{"formula": "Ta monomer on Pd(100)", "xc": "DFT-PBEsol", "remark": "the adatom is metastable, as it's lower once it enters or rearranges the surface", "shortest adatom–Pd bond length at the global-minimum site [angstrom]": 2.37, "Δz from the clean surface's topmost atom, at the most stable binding site [angstrom]": 1.00, "Bader charge at the most stable site [e]": 1.28, "absolute Hirshfeld spin moment of the adatom at its most stable site [μB]": 0.00}